According to DFT-HSE06, Zn2SbBF4 (P2_12_12_1, #19) has a calculated bandgap of 3.43 eV.